Simulation summary

## ZrS (P4/nmm, #129), Sc incorporated on the Zr sublattice (Sc_{Zr}), 1/16 substitution
PET-OMAD-S (machine-learned potential) results
substitution energy: -0.70 eV

## TiNbMoGa (P4mm), Pb substituting for Ga, 1 in 8
SevenNet-l3i5 (machine-learned potential) results
substitution energy: 1.49 eV

## ScTaFe4 (F-43m), Nb substituting for Ta, 1 in 4
GGA-PBEsol results
substitution energy: 0.12 eV

## MgPb₃S₄ (C2/m, #12), Sb incorporated on the Mg sublattice (Sb_{Mg}), 1/6 substitution
HSE results
remark: doubtful
substitution energy: 3.21 eV

## 6R-TaS₂, Sb incorporated on the S sublattice (Sb_{S}) (site 1 of 4), 1/16 substitution
PET-OMat-S (machine-learned potential) results
remark: doubtful: it includes the strain energy of another functional's geometry
substitution energy: 2.04 eV

## rutile SnO₂ (P4₂/mnm, #136), Mo incorporated on the Sn sublattice (Mo_{Sn}), 1/8 substitution
GGA-PBEsol results
substitution energy: 0.08 eV

## rock-salt InP (Fm-3m, #225), As incorporated on the P sublattice (As_{P}), 1/27 substitution
MACE-MPA-0 (machine-learned potential) results
substitution energy: -0.08 eV

## Sc2IrO6 (P42/mnm), Yb substituting for Sc, 1 in 8
PET-OMat-S (machine-learned potential) results
substitution energy: -0.36 eV

## ε-In₂S₃, Y incorporated on the In sublattice (Y_{In}), 1/12 substitution
GGA-PBEsol results
substitution energy: -3.54 eV

## SrPtH₄ (Immm, #71), Ag incorporated on the Pt sublattice (Ag_{Pt}), 1/6 substitution
HSE results
remark: doubtful: it includes the strain energy of another functional's geometry
substitution energy: 4.00 eV

## ZrRhAl2 (P4/mmm), In substituting for Al, 1 in 16
GGA-PBEsol results
substitution energy: 1.00 eV

## TiCoAs (Pnma, #62), vanadium incorporated on the Ti sublattice, 1/8 substitution
r²SCAN results
substitution energy: 1.12 eV

## high-temperature Ru₂Ge₃, S incorporated on the Ge sublattice (S_{Ge}) (5-fold site), 1/24 substitution
HSE results
remark: doubtful: it includes the strain energy of another functional's geometry
substitution energy: 2.11 eV

## alpha-As₂Te₃, vanadium incorporated on the As sublattice (6-fold site), 1/12 substitution
r2SCAN+rVV10 results
substitution energy: -1.25 eV

## HfPtAl (P-62c, #190), Pd incorporated on the Pt sublattice (Pd_{Pt}) (9-fold site), 1/12 substitution
OFR2 results
remark: doubtful: it includes the strain energy of another functional's geometry
substitution energy: 0.83 eV

## BaLaTe₂ (R3m, #160), Sr incorporated on the Ba sublattice (Sr_{Ba}), 1/7 substitution
MACE-MPA-0 (machine-learned potential) results
substitution energy: 0.23 eV

## Pt₂AuZn₇ (P3m1, #156), Ni incorporated on the Pt sublattice (Ni_{Pt}) (8-fold site), 1/6 substitution
r2SCAN+rVV10 results
substitution energy: 1.47 eV

## Ca₂VN₃ (Cmc2₁, #36), Ta incorporated on the vanadium sublattice (Ta_{V}), 1/6 substitution
GGA-PBEsol results
substitution energy: -0.46 eV

## MgRu₂Ge₂ (P4/mbm, #127), Pt incorporated on the Ru sublattice (Pt_{Ru}), 1/12 substitution
SevenNet-0 (machine-learned potential) results
substitution energy: -0.53 eV

## C14 TiCr₂ (P6₃/mmc, #194), Si incorporated on the Cr sublattice (Si_{Cr}) (6-fold site), 1/24 substitution
GGA-PBEsol results
substitution energy: -1.64 eV

## NbSnS₃Se (P3m1, #156), P incorporated on the S sublattice (P_{S}) (site 6 of 6), 1/18 substitution
rVV10 results
substitution energy: 1.30 eV

## AlSnO3 (P-31m), Ge substituting for Al, 1 in 6
DFT-LDA results
remark: doubtful: it includes the strain energy of another functional's geometry
substitution energy: 4.55 eV

## Ti2In5 (P4/mbm), Ag substituting for In (site 1 of 2), 1 in 20
GGA-PBEsol results
substitution energy: 0.47 eV

## β-Ti3Au (Pm-3n), W substituting for Au, 1 in 8
r²SCAN results
substitution energy: 1.93 eV